Computed values

Σ11 (113)[1-10] symmetric tilt grain boundary of CaF2-structured CoSi<sub>2</sub> with substitutional Mn on Si sites, 1.07 solute atoms per nm² by LDA + Landauer transport (remark: the same calculation in r2SCAN missed its lab check on pure metals' clean boundaries; what a magnetic solute adds depends strongly on the functional; may not be converged) → change in specific resistance relative to the clean grain boundary -0.29 fΩ m², area-specific resistance 1.57 fΩ m², 1 − T̄ (T̄ = mean electron transmission probability) 56.0 %, specific Landauer conductance (per unit area) 0.3577 ×10¹⁵ S/m²
Zn at the Σ5 (310)[001] symmetric tilt grain boundary in fcc Cu, substituting for Cu, 2.47 solute atoms per nm² by PBEsol + Landauer transport (remark: the same calculation in r2SCAN missed its lab check on pure metals' clean boundaries; may not be converged) → change in specific resistance relative to the clean grain boundary -0.024 fΩ m², area-specific resistance 0.127 fΩ m², 1 − T̄ (T̄ = mean electron transmission probability) 12.8 %, specific Landauer conductance (per unit area) 1.001 ×10¹⁵ S/m²